First-principles data

orthorhombic Fe9Al2Ga (Immm, orthorhombic) by GGA-PBEsol -> density 7.634 g/cm3, average nearest-neighbor distance ⟨dNN⟩ 2.447 Å, unit cell dimension a 4.004 Å, cell parameter along the b axis 5.664 Å, lattice constant c 12.02 Å, average distance d_avg from Ga to the 8 nearest atoms 2.449 Å
Cs2K2HgAs2 (R-3m), neutral Cs vacancy, 28-atom cell by vdW-DF-cx (remark: doubtful) -> total spin magnetic moment of the cell 0.008 μ_B, max. atomic spin moment ms 0.001 μ_B
BaZnOS (Pca21), neutral Ba vacancy, 32-atom cell by r²SCAN -> total spin magnetic moment of the cell 2 μ_B, max. atomic spin moment ms 0.427 μ_B
monoclinic La6PtSe5 (C2/m, monoclinic), Hf substituting for La (site 1 of 2), on 1 of 18 sublattice sites by r²SCAN+SOC -> N(E) within ~0.4 eV of EF 0.570 states/eV per atom
tetragonal VNi2Ga (P4/mmm, tetragonal) by LDA -> N(E) within ~0.2 eV of EF 0.950 states/eV per atom, average vF 3.140 10⁵ m/s
monoclinic Ni3Cu7 (100) (C2/m, monoclinic), t_film = 12.4 Å by r²SCAN+rVV10 -> surface energy per unit area 2.60 J/m^2
MoRuGe, (11-20)-oriented slab, around 8 Å in thickness, indices relative to the ordered structure's axes by LDA -> theoretical energy band gap 0.00 eV
monoclinic Cs2PbSn2Te4 (C2/m, monoclinic) by HSE -> volume per atom 40.9 Å3/atom